Within PET-OMat-S (machine-learned potential), rhombohedral Ta3Mo3Sb2 (R32) is found to have a Voigt–Reuss–Hill shear modulus of 95.11 GPa, an isotropic Young's modulus in the Voigt–Reuss–Hill (VRH) scheme of 244.9 GPa, a C11 of 319.4 GPa, a C12 of 124.9 GPa, a C13 of 133.6 GPa and a C33 of 306.9 GPa.
cubic Hf2LiGa (Fm-3m) was studied in DFT (PBEsol), where its heat of formation equals -0.14 eV/atom.
cubic Ti2CoSi (F-43m) was studied in DFT-LDA, where its magnetic moment per atom equals 0.69 μB per atom.
orthorhombic WB (-2.4% uniaxial strain along [010]) was studied in DFT (PBEsol), where its lowest q = 0 optical phonon frequency ν_opt (minus sign if imaginary) equals 162.8 cm-1.
Within r2SCAN meta-GGA, tetragonal LiCa2PSe (P4/mmm) (-3% biaxial strain in the (001) plane) is found to have an out-of-plane strain ε_⊥ for the (001) orientation of 0.238 %.
Within HSE06 hybrid DFT, orthorhombic Sc3GeSe2 (Immm) (+3% uniaxial strain along [100], other dimensions held) is found to have a lowest q = 0 optical phonon frequency ν_opt (minus sign if imaginary) of 108.5 cm-1.
monoclinic MgAgInTe3 (Cm) was studied in HSE03 (remark: doubtful), where its directionally averaged hole effective mass (harmonic mean) equals 0.622 m_0.
rhombohedral BaIr2Cd (R-3m) was studied in HSE06 hybrid DFT, where its incompressibility equals 86 GPa.